Computed values

At the r2SCAN-D4//ωB97X-D3(BJ) level, the gas-phase dissociative electron attachment e⁻ + ZrCl2(OMe)2 → ZrCl2(OMe)⁻ + OCH3 (remark: not checked against measurements) shows a reaction threshold energy from thermochemistry at 0 K of 3.95 eV.
At the ωB97M-V//ωB97X-D3(BJ) level, the gas-phase dissociative ionization e⁻ + GeMe3Cl → GeMe3 + Cl⁺ + 2 e⁻ (remark: not checked against measurements) shows a reaction threshold energy from thermochemistry at 0 K of 17.49 eV.
According to ωB97M-V//ωB97X-D3(BJ), the dipolar dissociation (DD) channel e⁻ + SbF4 → F⁻ + [SbF3]⁺ + e⁻ (gas phase) (remark: not checked against measurements) has a reaction threshold energy from thermochemistry at 0 K of 10.30 eV.
At the ωB97M-V//ωB97X-D3(BJ) level, the gas-phase dissociative ionization e⁻ + SiCl2(OtBu) → SiCl2 + OtBu⁺ (rearranged) + 2 e⁻ (remark: not checked against measurements) shows a reaction threshold energy from thermochemistry at 0 K of 8.78 eV.
According to B2GP-PLYP-D3(BJ)//ωB97X-D3(BJ), the reaction Rh(NH2)(OAc)2(g) + e⁻ → Rh(NH2)(OAc)⁺(g) + OAc(g) + 2e⁻ (remark: not checked against measurements) has a reaction threshold energy from thermochemistry at 0 K of 11.34 eV.
According to CCSD(T)//ωB97X-D3(BJ), the ionizing collision of an electron with a free LiI molecule yielding Li + I⁺ + 2e (remark: not checked against measurements) has a reaction threshold energy from thermochemistry at 0 K of 13.75 eV.
At the B2GP-PLYP-D3(BJ)//ωB97X-D3(BJ) level, the gas-phase dissociative electron attachment e⁻ + Ga(OAc)3 → Ga(OAc)2⁻ (rearranged) + OAc (remark: not checked against measurements) shows a reaction threshold energy from thermochemistry at 0 K of 2.33 eV.
At the r2SCAN-D4//ωB97X-D3(BJ) level, the gas-phase ion-pair formation e⁻ + WF(NH2) → WF⁺ + NH2⁻ + e⁻ (remark: not checked against measurements; a ground state's spin is unsure) shows a reaction threshold energy from thermochemistry at 0 K of 11.57 eV.
At the B2GP-PLYP-D3(BJ)//ωB97X-D3(BJ) level, gas-phase OH⁺ formation via e⁻ + Y(OH)3 → Y(OH)2 + OH⁺ + 2e⁻ (remark: not checked against measurements) shows a reaction threshold energy from thermochemistry at 0 K of 18.20 eV.
At the CCSD(T)//ωB97X-D3(BJ) level, the dipolar dissociation (DD) channel e⁻ + SnFBr3 → Br⁻ + [SnFBr2]⁺ + e⁻ (gas phase) (remark: not checked against measurements) shows a reaction threshold energy from thermochemistry at 0 K of 8.41 eV.
At the ωB97M-V//ωB97X-D3(BJ) level, the gas-phase dissociative electron attachment e⁻ + HfF(NMe2)3 → HfF(NMe2)2⁻ + NMe2 (remark: not checked against measurements) shows a reaction threshold energy from thermochemistry at 0 K of 3.75 eV.
At the B2GP-PLYP-D3(BJ)//ωB97X-D3(BJ) level, F⁺ fragment ion production via e⁻ + AsO2F → AsO2 + F⁺ + 2e⁻ in the gas phase (remark: not checked against measurements) shows a reaction threshold energy from thermochemistry at 0 K of 21.16 eV.
At the r2SCAN-D4//ωB97X-D3(BJ) level, the gas-phase ion-pair formation e⁻ + Ta(NtBu)(NEt2)2 → Ta(NtBu)(NEt2)⁻ + NEt2⁺ (rearranged) + e⁻ (remark: not checked against measurements) shows a reaction threshold energy from thermochemistry at 0 K of 8.54 eV.
According to r2SCAN-D4//ωB97X-D3(BJ), the gas-phase dissociative ionization e⁻ + MoMe(CO)3 → Mo(CO)3⁺ + CH3 + 2 e⁻ (remark: not checked against measurements) has a reaction threshold energy from thermochemistry at 0 K of 9.83 eV.
At the CCSD(T)//ωB97X-D3(BJ) level, the gas-phase dissociative electron attachment e⁻ + Zr(MeCp) → Zr⁻ + MeCp (remark: not checked against measurements; a ground state's spin is unsure; an atom's spin-orbit lowering may be too small) shows a reaction threshold energy from thermochemistry at 0 K of 3.66 eV.
At the PBE0-D3(BJ)//ωB97X-D3(BJ) level, the gas-phase dissociative electron attachment e⁻ + GaH3(NCMe) → GaH2(NCMe) + H⁻ (NCMe: acetonitrile) (remark: not checked against measurements) shows a reaction threshold energy from thermochemistry at 0 K of 2.75 eV.
According to r2SCAN-D4//ωB97X-D3(BJ), the dipolar dissociation (DD) channel e⁻ + FeF(CO)4 → F⁻ + [Fe(CO)4]⁺ + e⁻ (gas phase) (remark: not checked against measurements; a ground state's spin is unsure) has a reaction threshold energy from thermochemistry at 0 K of 8.21 eV.
At the PBE0-D3(BJ)//ωB97X-D3(BJ) level, gas-phase OH⁺ formation via e⁻ + TaF2(OH) → TaF2 + OH⁺ + 2e⁻ (remark: not checked against measurements; a ground state's spin is unsure) shows a reaction threshold energy from thermochemistry at 0 K of 18.27 eV.
At the r2SCAN-D4//ωB97X-D3(BJ) level, the gas-phase dissociative ionization e⁻ + NEt2 → NEt⁺ (rearranged) + C2H5 + 2 e⁻ (parent molecule: diethylaminyl radical) (remark: not checked against measurements) shows a reaction threshold energy from thermochemistry at 0 K of 9.78 eV.
According to ωB97M-V//ωB97X-D3(BJ), the CFBr2⁺ + Cl + 2e⁻ channel in electron ionization of gaseous CFClBr2 has a reaction threshold energy from thermochemistry at 0 K of 11.16 eV.
At the r2SCAN-D4//ωB97X-D3(BJ) level, the gas-phase dissociative ionization e⁻ + AlH2(nPr) → AlH2 + nPr⁺ (rearranged) + 2 e⁻ (remark: not checked against measurements) shows a reaction threshold energy from thermochemistry at 0 K of 10.22 eV.
According to r2SCAN-D4//ωB97X-D3(BJ), the gas-phase dissociative ionization e⁻ + MoH2F2 → MoH2F⁺ (rearranged) + F + 2 e⁻ (remark: not checked against measurements; a ground state's spin is unsure) has a reaction threshold energy from thermochemistry at 0 K of 13.88 eV.
According to r2SCAN-D4//ωB97X-D3(BJ), the gas-phase dissociative ionization e⁻ + PH2(OMe) → PH2 + OCH3⁺ (rearranged) + 2 e⁻ (remark: not checked against measurements) has a reaction threshold energy from thermochemistry at 0 K of 10.49 eV.
At the r2SCAN-D4//ωB97X-D3(BJ) level, the gas-phase dissociative electron attachment e⁻ + HfCpH → HfCp⁻ + H (remark: not checked against measurements; a ground state's spin is unsure; a structure keeps a stray imaginary mode) shows a reaction threshold energy from thermochemistry at 0 K of 2.56 eV.
According to PBE0-D3(BJ)//ωB97X-D3(BJ), the reaction Zr(NH2)4(g) + e⁻ → Zr(NH2)3⁺(g) + NH2(g) + 2e⁻ (remark: not checked against measurements) has a reaction threshold energy from thermochemistry at 0 K of 9.82 eV.
At the r2SCAN-D4//ωB97X-D3(BJ) level, the gas-phase ion-pair formation e⁻ + GeH3(OMe) → GeH3⁻ + OCH3⁺ (rearranged) + e⁻ (remark: not checked against measurements) shows a reaction threshold energy from thermochemistry at 0 K of 9.29 eV.
According to ωB97M-V//ωB97X-D3(BJ), the gas-phase ion-pair formation e⁻ + AlCl2(StBu) → AlCl(StBu)⁺ (rearranged) + Cl⁻ + e⁻ (remark: not checked against measurements) has a reaction threshold energy from thermochemistry at 0 K of 7.98 eV.
At the CCSD(T)//ωB97X-D3(BJ) level, the gas-phase dissociative electron attachment e⁻ + AsH2(OiPr) → AsH2 + OiPr⁻ (remark: not checked against measurements) shows a reaction threshold energy from thermochemistry at 0 K of 1.09 eV.
At the r2SCAN-D4//ωB97X-D3(BJ) level, the gas-phase dissociative electron attachment e⁻ + NbMe5 → NbMe4⁻ + CH3 (remark: not checked against measurements) shows a reaction threshold energy from thermochemistry at 0 K of 1.17 eV.
At the ωB97M-V//ωB97X-D3(BJ) level, the gas-phase dissociative electron attachment e⁻ + Ti(allyl)Cl3 → Ti(allyl)Cl2⁻ + Cl (remark: not checked against measurements; a ground state's spin is unsure) shows a reaction threshold energy from thermochemistry at 0 K of 1.86 eV.
According to ωB97M-V//ωB97X-D3(BJ), the gas-phase dissociative electron attachment e⁻ + W(iPr)F5 → WF5 + iPr⁻ (remark: not checked against measurements) has a reaction threshold energy from thermochemistry at 0 K of 2.07 eV.
At the PBE0-D3(BJ)//ωB97X-D3(BJ) level, I⁺ fragment ion production via e⁻ + CCl2I → CCl2 + I⁺ + 2e⁻ in the gas phase (remark: not checked against measurements) shows a reaction threshold energy from thermochemistry at 0 K of 12.24 eV.